DFT results

Q: What does PET-OMat-S (machine-learned potential) give for a neutral H interstitial in monoclinic Al5InAs5Sb (Cm) (36-atom supercell, referenced to the pure elements)?
A: The formation energy E_f is 1.03 eV.

Q: What does r2SCAN give for a neutral Sb vacancy in tetragonal In3AgSb2Te2 (P-4m2) (supercell of 32 atoms)?
A: The average nearest-neighbor outward relaxation at the defect site is -0.504 Å and the maximum host-atom displacement is 0.690 Å.

Task: estimate the PBEsol result for tetragonal NiPtCo2 (100) (I4/mmm) (t_film = 3.6 Å).
Answer: work function φ 5.08 eV

Task: estimate the PBEsol result for La substituting for Sr (site 2 of 2) in Sr3Cu4As4 (P-3m1) (1 in 9).
Answer: substitution energy E_sub -0.77 eV

Task: estimate the PBEsol result for monoclinic PdTcO4 (P21/c).
Answer: atomic volume 10.8 Å³ per atom

Task: estimate the BEEF-vdW result for monoclinic SrAsH (110) (P21/m) (t_film = 6.3 Å) (remark: doubtful: it includes the strain energy of another functional's geometry).
Answer: surface energy γ 0.36 J/m²

Task: estimate the BEEF-vdW result for Si on the Ga site in triclinic Al3GaIn2As6 (P1) (1/4 substitution) (remark: doubtful: it includes the strain energy of another functional's geometry).
Answer: substitution energy E_sub 1.33 eV

Q: What does PBEsol give for orthorhombic FeCr2 (Fmmm)?
A: The bulk modulus B_0 is 260 GPa.

Q: What does EV93 give for monoclinic Bi2Ge2O7 (110) (C2/m) (t_film = 17.0 Å)?
A: The ionization potential is 5.68 eV.

Q: What does HISS give for the (110) surface of EuCrO4 (I41/amd) (5.2 Å film)?
A: The calculated E_g is 0.46 eV.

Task: estimate the HSE06 result for tetragonal Al2IrTi (100) (I-4m2) (t_film = 5.8 Å).
Answer: density of states within about 0.2 eV of the Fermi energy 0.445 states/eV per atom

Task: estimate the PBEsol+DMFT result for CoPd3Ni3 (Imm2).
Answer: largest paramagnetic-state d-shell local moment at long times 1.733 μB and max. instantaneous d moment 1.940 μB

Q: What does HSE06 give for monoclinic TcKO3 (001) (P21/m) (t_film = 13.0 Å)?
A: The EA is 2.10 eV.

Task: estimate the HSE06 result for Pb on the Sn site in tetragonal SnAg2MgSe4 (I-4) (1/4 substitution) (remark: doubtful).
Answer: calculated largest energy gap near the Fermi level 0.928 eV

Task: estimate the HSE06+D3(BJ) result for an atomically thin sheet of monoclinic Ta2MnS6 (C2/m) (1L).
Answer: total magnetic moment per atom 0.11 μB per atom

Q: What does PET-OMat-S (machine-learned potential) give for TaSiP (P4/nmm) (remark: without LO-TO splitting)?
A: The highest-frequency Γ mode without LO–TO splitting is 446 1/cm.

Q: What does PBEsol give for the (010) surface of Cr2O3 (Immm) (5.8 Å film) (remark: not the ground state)?
A: The surface energy γ is 1.24 J/m².

Q: What does HISS give for triclinic Pt3NiRh6Ir4 (P1)?
A: The atomic volume is 13.7 Å³ per atom.

Q: What does HSE06 give for tetragonal CrPO5 (P4/n)?
A: The maximum site-projected spin moment is 1.183 μB.

Q: What does PBEsol give for rhombohedral WRaF6 (11-20) (R-3m) (t_film = 3.8 Å)?
A: The density of states within about 0.2 eV of the Fermi energy is 1.980 states/eV per atom.

Task: estimate the r2SCAN result for tetragonal ZnMgSrGe2 (100) (I-4m2) (t_film = 6.6 Å).
Answer: surface energy γ 0.96 J/m²

Q: What does r2SCAN give for trigonal SnYCsCl6 (11-20) (P312) (t_film = 14.3 Å) (remark: doubtful: it includes the strain energy of another functional's geometry)?
A: The surface energy γ is 0.16 J/m².

Q: What does r2SCAN give for the (100) surface of NbNiAl2 (I-4m2) (3.8 Å film)?
A: The work function φ is 3.96 eV.

Q: What does PBEsol+SOC give for a neutral U vacancy in orthorhombic AgUCsSe3 (Cmcm) (supercell of 36 atoms) (remark: doubtful)?
A: The density of states within about 0.4 eV of the Fermi energy is 0.622 states/eV per atom, the total magnetization of the cell is 4.052 μB, the maximum site-projected spin moment is 1.305 μB and the magnitude of the largest atomic orbital magnetic moment is 2.207 μB.